## FrLiPo(100) slab (P4/nmm, tetragonal), 15.4-Å-thick slab
HSE06 results
EA: 2.19 eV

## ZrTiMnRu (F-43m, cubic)
GGA-PBEsol results
unit-cell parameter a: 6.193 Å
density ρ: 8.252 g/cm^3
mean NN distance: 2.682 Å
average bond length from Zr to its 8 closest atoms: 2.682 Å

## BaCa6(10-10) slab (R-3, rhombohedral), 9.5-Å-thick slab
MS-PBEl results
electronic density of states near the Fermi level (within about 0.2 eV): 1.512 states/eV per atom

## Na4BaAs2 (R-3m, rhombohedral)
GGA-PBEsol results
calculated Eg (direct): 0.619 eV

## akimotoite (MgSiO3) (R-3), Cr substituting for Mg, 1 in 8
mBEEF results
net spin magnetization integrated over the cell: 4 Bohr magnetons
largest local spin magnetic moment μ_spin: 3.764 Bohr magnetons

## Mg3MnO4 (I4/mmm, tetragonal)
HSE06 results
remark: not the ground state
total magnetic moment per atom: 0.62 μB per atom

## Pt5Sn (C2/m, monoclinic), neutral B interstitial (B_i), 36-atom supercell
HSE03 results
electronic density of states near the Fermi level (within about 0.4 eV): 0.543 states/eV per atom

## Ca2AuO2Br(11-20) slab (R-3m, rhombohedral), 9.4-Å-thick slab
HISS+SOC results
EA: 1.68 eV

## CuC4N2H4Cl2, atomically thin sheet
r²SCAN results
EA: 4.63 eV

## NbNi3 (P63/mmc)
HSE06 results
calculated bandgap energy: 0.00 eV

## AuBi, slab model of the (001) surface, thickness ≈ 12 Å, Ag substituted for the outermost Au
HSE12s+SOC results
E_vac − EF: 4.31 eV

## AgSnSb (F-43m), (110) surface, 9.5 Å film
LAK results
E_vac − EF: 4.49 eV

## TiMo2S3Se3 (Cm, monoclinic), Bi-for-S substitution (BiS) (next to 1 Mo and 2 Ti), 1-in-9 replacement
SCAN+rVV10 results
calculated max. energy gap near EF: 0.597 eV

## Cd2HgSeTe2 (C2, monoclinic), P-for-Te substitution (PTe), 1-in-8 replacement
PET-MAD-S 1.6 (machine-learned potential) results
substitution energy E_sub: 1.09 eV

## Ti4InBiN2(11-20) slab (P-6m2, hexagonal), 8.0-Å-thick slab
N12 results
electronic density of states near the Fermi level (within about 0.2 eV): 0.731 states/eV per atom

## ordered CaCuAs0.5Sb0.5 (P-6m2, hexagonal), neutral As vacancy (VAs), 24-atom supercell
HSEsol results
electronic density of states near the Fermi level (within about 0.4 eV): 0.138 states/eV per atom